{"formula": "W3Se5Te", "sg": "#8", "xc": "rev-vdW-DF2", "volume [Å³/atom]": 21.6}